Computed values

GaInO₆Sc₂ [R3], neutral In on the Ga site, 40-atom cell, from the pure elements | DFT-PBE (remark: doubtful: it includes the strain energy of another functional's geometry) | defect formation energy 1.25 eV
BN, two-dimensional crystal | GFN1-xTB (tight binding) | theoretical band gap 4.21 eV